Computed values

Task: estimate the transition-state theory on rev-vdW-DF2//r2SCAN+rVV10 (no better than guessing on published processes) result for the initial uptake of TaCl5 after the inhibitor (dimethylamino)trimethylsilane (100 Pa; a layer with a one-molecule gap in each cell wherever it stays, which leaves SiOCH with none) on Cu(111) (bare) versus SiOCH, represented by methylated amorphous SiO2 with 2.8 Si–CH3 and 1.4 OH per nm² (precursor at 10 Pa) (remark: this method missed its lab check on sticking probabilities; first steps on ideal surfaces, not a film's selectivity; one patch of a glass that a learned potential made; the limits are for a further step that takes 1 s or no time; the slab may have a lower form; this approach missed its lab check on selectivity).
Answer: minimum log10 ratio of the uptake rate on Cu(111) to that on SiOCH at 250 °C -2.8, minimum log10 ratio of the uptake rate on Cu(111) to that on SiOCH at 400 °C -4.8, minimum log10 ratio of the uptake rate on Cu(111) to that on SiOCH at 550 °C -6.1, upper bound on log10 of the uptake-rate ratio, Cu(111) to SiOCH, at 250 °C 2.3, upper bound on log10 of the uptake-rate ratio, Cu(111) to SiOCH, at 400 °C 2.7 and upper bound on log10 of the uptake-rate ratio, Cu(111) to SiOCH, at 550 °C 2.8